ordered ScSb0.75P0.25 (Pm-3m, no. 221) | LAK (remark: doubtful: it includes the strain energy of another functional's geometry) | energy relative to the composition-weighted average of ScSb and ScP in their Fm-3m forms: 104.0 meV/atom